Formula	System	Theory	⟨Z*⟩ of K [e]	⟨Z*⟩ of Zr [e]	⟨Z*⟩ of O [e]
potassium-doped ZrO2, monoclinic P21/c polymorph, 6.25% cation-site substitution, 4.69% of O sites vacant as compensation	stress-free, one quasi-random Zr30K2O61 cell	r2SCAN+rVV10	1.25	5.22	-2.61